Simulation summary

DFT (r2SCAN) predicts that Al$_{2}$SeSi [I$\bar{4}$2d] has an average phonon frequency of the Al atoms of 270 1/cm, an average phonon frequency of the Si atoms of 308 1/cm and an average phonon frequency of the Se atoms of 146 1/cm.
DFT (r2SCAN) predicts that Fe$_{2}$Si$_{2}$Y [I4/mmm] has an average phonon frequency of the Y atoms of 156 1/cm, an average phonon frequency of the Fe atoms of 199 1/cm and an average phonon frequency of the Si atoms of 322 1/cm.
DFT (r2SCAN) gives BiCrFO$_{4}$ [C2/m] an average phonon frequency of the Bi atoms of 94 1/cm, an average phonon frequency of the Cr atoms of 449 1/cm, an average phonon frequency of the O atoms of 405 1/cm and an average phonon frequency of the F atoms of 249 1/cm.
r2SCAN+U+rVV10 predicts that O1-NiO2 [P-3m1] has an average phonon frequency of the Ni atoms of 378 1/cm and an average phonon frequency of the O atoms of 533 1/cm.
r2SCAN+rVV10 predicts that SeTeW [P$\bar{6}$m2] has an average phonon frequency of the W atoms of 154 1/cm, an average phonon frequency of the Te atoms of 151 1/cm and an average phonon frequency of the Se atoms of 192 1/cm.
DFT (r2SCAN) gives Gd$_{6}$MoO$_{12}$ [R$\bar{3}$] an average phonon frequency of the Gd atoms of 137 1/cm, an average phonon frequency of the Mo atoms of 246 1/cm and an average phonon frequency of the O atoms of 400 1/cm.
r2SCAN+U predicts that NiO$_{6}$Si$_{2}$Sr [C2/c] has an average phonon frequency of the Sr atoms of 147 1/cm, an average phonon frequency of the Ni atoms of 216 1/cm, an average phonon frequency of the Si atoms of 583 1/cm and an average phonon frequency of the O atoms of 507 1/cm.
r2SCAN+U gives Mn$_{2}$O$_{8}$V$_{3}$ [C2/m] an average phonon frequency of the Mn atoms of 178 1/cm, an average phonon frequency of the V atoms of 300 1/cm and an average phonon frequency of the O atoms of 440 1/cm.
DFT (r2SCAN) predicts that ordered Mg$_{0.25}$Zn$_{0.75}$S [Pm] has an average phonon frequency of the Mg atoms of 272 1/cm, an average phonon frequency of the Zn atoms of 147 1/cm and an average phonon frequency of the S atoms of 265 1/cm.
DFT (r2SCAN) predicts that As$_{2}$CuGa$_{3}$Se$_{2}$ [P$\bar{4}$m2] has an average phonon frequency of the Cu atoms of 120 1/cm, an average phonon frequency of the Ga atoms of 174 1/cm, an average phonon frequency of the As atoms of 189 1/cm and an average phonon frequency of the Se atoms of 161 1/cm.
r2SCAN+rVV10 predicts that AgGaMg$_{2}$Se$_{4}$ [I$\bar{4}$2m] has an average phonon frequency of the Ag atoms of 73 1/cm, an average phonon frequency of the Mg atoms of 250 1/cm, an average phonon frequency of the Ga atoms of 179 1/cm and an average phonon frequency of the Se atoms of 146 1/cm.
r2SCAN+rVV10 predicts that HgRb$_{6}$S$_{4}$ [P6$_{3}$mc] has an average phonon frequency of the Rb atoms of 76 1/cm, an average phonon frequency of the Hg atoms of 63 1/cm and an average phonon frequency of the S atoms of 171 1/cm.
DFT (r2SCAN) gives Si$_{2}$Ti$_{3}$ [P4/mbm] an average phonon frequency of the Ti atoms of 240 1/cm and an average phonon frequency of the Si atoms of 332 1/cm.
r2SCAN+rVV10 gives Fr$_{2}$S$_{2}$ [Immm] an average phonon frequency of the Fr atoms of 43 1/cm and an average phonon frequency of the S atoms of 180 1/cm.
DFT (r2SCAN) gives CaIn [I4/mmm] an average phonon frequency of the Ca atoms of 150 1/cm and an average phonon frequency of the In atoms of 82 1/cm.
r2SCAN+rVV10 gives Cs2NaInCl6 [Fm-3m] an average phonon frequency of the Cs atoms of 52 1/cm, an average phonon frequency of the Na atoms of 171 1/cm, an average phonon frequency of the In atoms of 137 1/cm and an average phonon frequency of the Cl atoms of 146 1/cm.
DFT (r2SCAN) gives Be3P2 [P42/nmc] an average phonon frequency of the Be atoms of 432 1/cm and an average phonon frequency of the P atoms of 291 1/cm.
r2SCAN+U gives CrO$_{3}$V [R3c] an average phonon frequency of the Cr atoms of 309 1/cm, an average phonon frequency of the V atoms of 291 1/cm and an average phonon frequency of the O atoms of 470 1/cm.
DFT (r2SCAN) predicts that BaLu$_{2}$O$_{4}$ [Cmcm] has an average phonon frequency of the Ba atoms of 118 1/cm, an average phonon frequency of the Lu atoms of 134 1/cm and an average phonon frequency of the O atoms of 375 1/cm.
r2SCAN+rVV10 predicts that La3Au3Sb4 [I-43d] has an average phonon frequency of the La atoms of 107 1/cm, an average phonon frequency of the Au atoms of 79 1/cm and an average phonon frequency of the Sb atoms of 115 1/cm.
DFT (r2SCAN) predicts that CaAu2F8 [I422] has an average phonon frequency of the Ca atoms of 208 1/cm, an average phonon frequency of the Au atoms of 147 1/cm and an average phonon frequency of the F atoms of 313 1/cm.
DFT (r2SCAN) gives BeCdS$_{2}$ [Pna2$_{1}$] an average phonon frequency of the Cd atoms of 103 1/cm, an average phonon frequency of the Be atoms of 469 1/cm and an average phonon frequency of the S atoms of 269 1/cm.
DFT (r2SCAN) gives Fe$_{2}$Si$_{3}$Zr$_{3}$ [Cmcm] an average phonon frequency of the Zr atoms of 167 1/cm, an average phonon frequency of the Fe atoms of 213 1/cm and an average phonon frequency of the Si atoms of 323 1/cm.
r2SCAN+rVV10 predicts that P$_{2}$PdRb$_{2}$ [Cmcm] has an average phonon frequency of the Rb atoms of 73 1/cm, an average phonon frequency of the Pd atoms of 123 1/cm and an average phonon frequency of the P atoms of 244 1/cm.